DFT results

* Cd$_4$SSe$_2$Te (R3m), using the Hg$_4$SSe$_2$Te cell parameters: r²SCAN average nearest-neighbor distance ⟨d$_{NN}$⟩ 2.655 Å, average distance from the Cd site to its 4 nearest neighbors 2.696 Å
* HfZr$_5$C$_3$N$_3$ (P3m1), using the HfNb$_5$C$_3$N$_3$ cell parameters: r²SCAN average nearest-neighbor distance ⟨d$_{NN}$⟩ 2.211 Å, average distance from the Zr site to its 6 nearest neighbors 2.237 Å
* Ti$_2$Sn (I4/mmm), strained +2.4% in shear between [001] and [100]: r²SCAN average nearest-neighbor distance ⟨d$_{NN}$⟩ 2.844 Å, shortest Sn–neighbor distance in the first coordination shell 2.879 Å, maximum distance from Sn to its first-shell neighbors 2.994 Å
* CuAgAl$_2$C$_2$O$_2$Cl$_8$ (P1), ε = +1.5% along [010], all other strain components zero: r2SCAN+D3(BJ) average nearest-neighbor distance ⟨d$_{NN}$⟩ 1.864 Å, shortest O–neighbor distance in the first coordination shell 1.125 Å, maximum distance from O to its first-shell neighbors 1.131 Å
* Ba$_2$MgF$_6$ (I4/mmm), (001) biaxial strain, ε$_∥$ = +1.5%, ε$_⊥$ = 0: r²SCAN average nearest-neighbor distance ⟨d$_{NN}$⟩ 2.256 Å, shortest Ba–neighbor distance in the first coordination shell 2.609 Å, maximum distance from Ba to its first-shell neighbors 3.214 Å
* GaS (R-3m), +3.38% shear strain between [1-100] and [0001]: r2SCAN+D3(BJ) average nearest-neighbor distance ⟨d$_{NN}$⟩ 2.328 Å, shortest S–neighbor distance in the first coordination shell 2.328 Å, maximum distance from S to its first-shell neighbors 2.329 Å
* full-Heusler NbFe$_2$Al (Fm$\bar{3}$m), (110) biaxial strain, ε$_∥$ = +2%, ε$_⊥$ = 0: HSE06 average nearest-neighbor distance ⟨d$_{NN}$⟩ 2.548 Å, shortest Nb–neighbor distance in the first coordination shell 2.549 Å, maximum distance from Nb to its first-shell neighbors 2.581 Å
* CaSn2S3 (P-3m1), on the lattice of CaSn2Se3: HSE06 average nearest-neighbor distance ⟨d$_{NN}$⟩ 2.996 Å, average distance from the S site to its 6 nearest neighbors 3.012 Å
* ZrTiAg (I4mm), ε = +2% along [100], all other strain components zero: r²SCAN average nearest-neighbor distance ⟨d$_{NN}$⟩ 2.884 Å, shortest Ti–neighbor distance in the first coordination shell 2.840 Å, maximum distance from Ti to its first-shell neighbors 3.187 Å
* Sr3SbBr3 (#221), in the Sr3AsBr3 lattice: r²SCAN average nearest-neighbor distance ⟨d$_{NN}$⟩ 3.128 Å, average distance from the Sb site to its 6 nearest neighbors 3.128 Å
* Ta$_2$O$_5$ (Fdd2), using the V$_2$O$_5$ cell parameters: PBEsol (remark: doubtful) average nearest-neighbor distance ⟨d$_{NN}$⟩ 1.872 Å
* LaSc$_2$Ga$_2$N$_5$ (R$\bar{3}$m), using the YSc$_2$Ga$_2$N$_5$ cell parameters: r²SCAN average nearest-neighbor distance ⟨d$_{NN}$⟩ 2.204 Å, average distance from the La site to its 6 nearest neighbors 2.445 Å